Computed values

Q: What does HSE06 hybrid DFT give for Hf4TaN4 (001) (space group I4/m, No. 87) (thickness t = 9.1 Å)?
A: The calculated VBM–CBM gap is 0.00 eV.

Task: estimate the GGA-PBEsol result for SrRhGa (100) (space group P4/nmm, No. 129) (thickness t = 4.4 Å) (remark: doubtful).
Answer: density of states N(E) averaged over approximately EF ± 0.2 eV 0.666 states/eV per atom